Computed values

MgZnO2 (Pmn21) was studied in r2SCAN (remark: doubtful: it includes the strain energy of another functional's geometry), where its formation energy equals -2.24 eV/atom.
Within PBEsol, Rh4PbAs (R-3m, #166) is found to have a density of 11.21 g/cm³, a mean distance to the nearest neighbour of 2.459 Å, a lattice constant a of 4.105 Å, a lattice constant c of 21.11 Å and a mean distance from the Pb site to its 8 nearest neighbours of 2.661 Å.
Ba2HfRuO6 (P4/mmm) (-0.8% biaxial strain in the (001) plane) was studied in HSE03 (remark: not the ground state; doubtful: the k-mesh, or the interpolation on it, may be too coarse), where its largest spin moment on one atom equals 1.537 μB.
Zn2SeTe (P3m1, #156) (shear strain of +4.5% between the [11-20] and [1-100] directions) was studied in HSE06@PBE, where its theoretical band gap equals 1.07 eV. When unstrained ZnSe0.5Te0.5 (alloy, F-43m) is measured, the band gap is 2.3 eV.
Within SCAN, Ba3SrTa2O9 (P63/mmc, #194) (-2.4% biaxial strain parallel to (10-10)) is found to have a hole mass (harmonic mean over directions) of 2.876 m_e.
Within LDA, In2TeSe (R3m, #160) (remark: doubtful) is found to have a shear modulus (Hill average) of 14.23 GPa, a Young's modulus (Hill average) of 36.45 GPa, an elastic constant C11 of 63.48 GPa, an elastic constant C12 of 20.41 GPa, an elastic constant C13 of 15.49 GPa and an elastic constant C33 of 33.31 GPa.
SnSi3C2Ge2 (Cmm2, #35) (under 5 GPa) was studied in PBE, where its density of states within about 0.2 eV of the Fermi level equals 0.195 states/eV per atom.
Within PBE+D3(BJ), YBiTe3 (R3m, #160) (+1.6% biaxial strain parallel to (0001)) is found to have a strain normal to the (0001) plane of -1.307 %.
AlB3N3P (Pmm2) was studied in PBE+D3(BJ) (remark: doubtful), where its electron effective mass equals 0.57 m_e.
ZnLa2P2Te (P-6m2) was studied in HSE06@PBE, where its theoretical band gap equals 1.87 eV.
Within optB88-vdW, LiScZn4Ge4 (P4mm, #99) is found to have a volume of 18.8 Å³/atom.
Co4GeSi3 (R3, #146) (+2% [11-20] uniaxial strain) was studied in SevenNet-0 (machine-learned potential), where its volume equals 11.3 Å³/atom.
Within PBE, V3Mn3Ga2N2 (P-4m2, #115) (-1.5% biaxial strain parallel to (110)) is found to have a density of states within about 0.2 eV of the Fermi level of 0.862 states/eV per atom, a spin polarisation near the Fermi level of -3.72 %, a largest spin moment on one atom of 1.784 μB, an energy relative to the unstrained cell of 5.602 meV/atom and a mean in-plane stress, positive in tension of -5.196 GPa.
NbOI2 (C2, #5) (-3% strain along the [001] axis, no transverse cell relaxation) was studied in r²SCAN+rVV10, where its theoretical smallest direct gap equals 1.162 eV.
Within PBEsol, Na3As (Fm-3m, #225) (-1.5% [110] uniaxial strain) is found to have a lowest optical phonon at the zone centre (negative if imaginary) of 90.20 cm⁻¹.
Within PBE+D3(BJ), BiGaSe2Te (R3m, #160) is found to have a density of states at the Fermi level of 0.084 states/eV per atom.
CoNi3Si8 (Pmmm, #47) was studied in vdW-DF2, where its density of states within about 0.4 eV of the Fermi level equals 0.213 states/eV per atom.
Within r2SCAN, Li4MoH4 (I4/m, #87) is found to have a theoretical band gap of 0.00 eV.
TiRuNi2Si8 (Cmmm, #65) (under 12 GPa) was studied in r2SCAN, where its density of states within about 0.4 eV of the Fermi level equals 0.258 states/eV per atom.
Within PBE, Sn3Ge3N8 (R3) (+0.8% biaxial strain in the (0001) plane) is found to have a volume of 13.7 Å³/atom.
PtFe (R-3m, #166) (-3% biaxial strain parallel to (0001)) was studied in PBEsol (remark: not the ground state; doubtful), where its energy relative to the unstrained cell equals 41.71 meV/atom.
MnRh (Pm-3m) (+1% biaxial strain in the (001) plane) was studied in revPBE, where its theoretical band gap equals 0.00 eV.
Hf2Zr3S7Se3 (P3m1, #156) was studied in rev-vdW-DF2, where its theoretical smallest direct gap equals 0.947 eV.
Cs2PbZnBr6 (P4/mmm) (at 1.5 GPa) was studied in PBE, where its volume equals 35.3 Å³/atom.